First-principles data

DFT (r2SCAN) gives W vacancy in WSi2 (I4/mmm) (remark: this method missed its lab check on diffusion in compounds; uses lower magnetic states in which it wasn't relaxed; may not be converged with the cell's size) an activation energy for diffusion in the basal plane (formation + migration), stoichiometric crystal at 300 °C of 8.34 eV and an activation energy for diffusion along c (formation + migration), stoichiometric crystal at 300 °C of 9.94 eV.
DFT (PBEsol) gives the Mo vacancy on Si-terminated C11b MoSi₂(112) (outermost atoms shifted to the lowest-energy configuration found without enlarging the as-cut cell) (remark: the same calculation in r2SCAN missed its lab check on pure metals' adatoms; its lowest form is Si vacancy plus Mo vacancy plus Si adatom; a lower path may exist; a lower form of the defect may exist; may depend on the cell's size; this form of the face wouldn't be stable in equilibrium; may not be converged with the cell's size) an Arrhenius activation energy for diffusion (formation + migration) at right angles to [111̄], stoichiometric material at 300 °C of 5.76 eV.